With optB88-vdW, we obtain for Mo4S7Se (P3m1) (at 2 GPa) a computed band gap of 0.46 eV.

With r2SCAN meta-GGA, we obtain for GeSiCSn (Cm, No. 8) (at 20 GPa) a computed band gap of 0.00 eV.

With HSE06@PBE, we obtain for SnMgSiGeN4 (Cm) (+2% biaxial strain in the (001) plane, other dimensions held) a computed band gap of 1.84 eV.

Calculations on Nb3AsP2 (Imm2, No. 44) with DFT (PBE) yield a computed band gap of 0.00 eV.